We ran DFT-r2SCAN on a random solid solution of Lu$_{x}$Gd$_{1-x}$TaO$_{4}$ (x = 0.625) (P2/c) and found that its mixing energy is 2.8 meV/atom, its interaction parameter is 0.073 eV per shared site, its density is 9.40 g/cm³ and its volume above Vegard's law is 0.0 %.
When a random solid solution of YV$_{x}$Fe$_{1-x}$O$_{3}$ (x = 0.25) (Pnma) is calculated with r2SCAN+U, the mixing energy is 1.6 meV/atom, the interaction parameter is 0.044 eV per shared site, the net spin moment is 0.00 μB/atom, the density is 5.64 g/cm³ and the volume above Vegard's law is 0.0 %.
When a random solid solution of PbZr$_{x}$Hf$_{1-x}$O$_{3}$ (x = 0.75) (Pbam) is calculated with DFT-r2SCAN, the mixing energy is 0.2 meV/atom, the interaction parameter is 0.005 eV per shared site, the density is 8.55 g/cm³ and the volume above Vegard's law is 0.0 %.
When a random solid solution of Ni$_{x}$Zn$_{1-x}$O (x = 0.938) (Fm$\bar{3}$m) is calculated with r2SCAN+U, the mixing energy is 1.5 meV/atom, the interaction parameter is 0.051 eV per shared site, the density is 6.79 g/cm³ and the volume above Vegard's law is 0.0 %.
We ran r2SCAN+U on a random solid solution of NiMn$_{x}$Rh$_{1-x}$F$_{6}$ (x = 0.25) (R$\bar{3}$) and found that its mixing energy is 0.6 meV/atom, its interaction parameter is 0.026 eV per shared site, its net spin moment is 0.44 μB/atom, its density is 4.65 g/cm³ and its volume above Vegard's law is 0.0 %.
When a random solid solution of CdSiAsP (I$\bar{4}$2d) is calculated with DFT-r2SCAN, the mixing energy is 5.3 meV/atom, the interaction parameter is 0.043 eV per shared site, the density is 4.54 g/cm³ and the volume above Vegard's law is -0.1 %.
We ran DFT-r2SCAN on a random solid solution of InN$_{1-x}$Sb$_{x}$ (x = 0.068) (P6$_{3}$mc) and found that its mixing energy is 88.6 meV/atom, its interaction parameter is 2.789 eV per shared site, its density is 6.86 g/cm³ and its volume above Vegard's law is -0.7 %.
We ran DFT-r2SCAN on a random alloy of Ti2GaC0.25N0.75 (P63/mmc) and found that its mixing energy is -9.9 meV/atom, its interaction parameter is -0.211 eV per shared site, its density is 5.69 g/cm³ and its volume above Vegard's law is -0.1 %.